Calculated properties

## Y4Pt2O (P21/m)
r²SCAN results
Drude plasma energy ħΩ_p: 2.18 eV
rms Fermi velocity ⟨v_F²⟩^(1/2): 2.47 ×10⁵ m/s
product of resistivity and mean free path: 28.3 ×10⁻¹⁶ Ω m²
min. plasma freq.: 1.68 eV
max. plasma freq.: 2.53 eV
electrical resistivity times electron mean free path (ρ·λ) for transport along the best axis: 21.1 ×10⁻¹⁶ Ω m²

## Al2Se2S (I41md)
r²SCAN+rVV10 results
dE_g/dP: -78.8 meV/GPa
calculated volume deformation potential of the band gap aV: 2.38 eV
calculated direct-gap volume deformation potential aV: 2.38 eV
bulk modulus of elasticity: 30.2 GPa

## Cu6GeTaS8 (P63mc)
r²SCAN results
density of states at the Fermi energy: 0.42 per eV per atom

## RuPt5 (P4/mmm)
r²SCAN results
mean ε2 over 800–2500 nm (interband only, no Drude term): 91

## potassium tantalum oxide (KTa5O13) (Pbcm)
r²SCAN results
atomization energy per atom with SOC: 7.03 eV/atom

## C9H6CrO3 (P21/m)
r²SCAN+rVV10 results
modulus of rigidity: 5.9 GPa
Young's modulus (Y): 15.4 GPa
Poisson ratio: 0.30
crystal density: 1.77 g/cm3
bulk modulus of elasticity: 12.4 GPa
AU: 2.6

## europium nickel boride (EuNi4B) (P6/mmm)
r²SCAN results
mean Bader effective charge QB of Eu: 1.31 e
mean Bader effective charge QB of Ni: -0.25 e
mean Bader effective charge QB of B: -0.31 e

## Rb2Zn2SnTe4 (C2/m)
r²SCAN+rVV10 results
energy above hull (E_hull): 20 meV atom⁻¹
cohesive energy Ec: 2.80 eV/atom
crystal density: 5.12 g/cm3
formation enthalpy with spin-orbit coupling: -0.732 eV/atom

## SrCu2(TeO3)2Cl2 (P21)
r²SCAN+U results
occupation n_3p per Cl atom: 5.7
mean energy of the filled chlorine 3p states measured from the valence band edge: -1.64 eV
occupation n_2p per O atom: 5.1
mean energy of the filled oxygen 2p states measured from the valence band edge: -2.81 eV

## barium indium germanide (Ba2InGe3) (Cm)
r²SCAN results
main component Vzz of the EFG tensor at In: 0.67 ×10²¹ V/m²
In-site field-gradient asymmetry parameter: 0.17
magnitude of e²qQ/h at the In site: 12.5 MHz
highest nuclear quadrupole resonance frequency of indium: 2.08 MHz

## strontium silicide (Sr5Si3) (I4/mcm)
r²SCAN results
strontium 4d density of states at the Fermi energy per eV per strontium atom: 0.20
silicon 3p density of states at the Fermi energy per eV per silicon atom: 0.39

## ordered Rb0.5Na0.5GaBr4 (R-3)
r²SCAN+rVV10 results
effective hole mass parallel to the ab plane: 7.3 mₑ
c-axis hole mass mh,c: 9.6 mₑ

## Ta-Co-Ni compound Ta2Co3Ni3 (Pmmm)
r²SCAN results
calculated band-gap energy: 0.00 eV

## HfZr4Cu (P4/mmm)
r²SCAN results
ρ × λ (worst axis): 21.5 ×10⁻¹⁶ Ω m²

## Ta-Nb-Sn compound TaNb12Sn3 (Pmmm)
r²SCAN results
occupation n_5p per Sn atom: 2.8
tin 5p band centre (filled states only, Fermi level at zero): -3.19 eV

## calcium nickel copper germanide (CaNiCuGe2) (I-4m2)
r²SCAN results
atomic volume: 16.8 Å^3/atom

## tantalum chromium carbide (Ta3Cr3C) (Fd-3m)
r²SCAN results
C_abs/V of a small sphere in water (400–700 nm): 10 μm²/μm³
C_abs/V of a small sphere in water (700–1350 nm): 3.2 μm²/μm³

## CrCo2Ni5 (Pbam)
r²SCAN results
average Bader volume per Cr atom: 9.8 Å3
average Bader volume per Co atom: 10.9 Å3
average Bader volume per Ni atom: 11.1 Å3

## GaCrAsO6 (P42nm)
r²SCAN+U results
T_Curie: 17 K
MFA critical temperature Tc: 27 K
TCW: 27 K
spin-wave bandwidth: 20 meV
quadratic spin-wave dispersion coefficient: 15 meV Å²
exchange stiffness constant Aex: 0.14 pJ/m

## ordered Cs1.5Rb0.5CoCl4 (P-3m1)
r²SCAN+U+rVV10 results
energy above hull (E_hull): 59 meV atom⁻¹
crystal density: 3.10 g/cm3

## Sr2IrPtAl4 (Amm2)
r²SCAN results
ε2^inter(3 eV): 6.9
ε2^inter(5 eV): 5.0

## delafossite copper tantalum nitride
r²SCAN shifted to the HSE06 gap results
calculated onset energy in excess of the band gap Eg: 0.22 eV
energy at which direct absorption first reaches 10 per micrometre: 1.90 eV
optical absorption coefficient for vertical transitions at a wavelength of 589 nm: 16 per μm
η_max of an ideal 0.5 μm thick solar cell (direct transitions only): 23.7 %

## ZrPd2Al5 (I4/mmm)
r²SCAN results
mean ε2 over 800–2500 nm (interband only, no Drude term): 25

## lanthanum magnesium gold germanide (La2MgAu4Ge3) (P-4m2)
r²SCAN results
ε2^inter(3 eV): 13
ε2^inter(5 eV): 7.4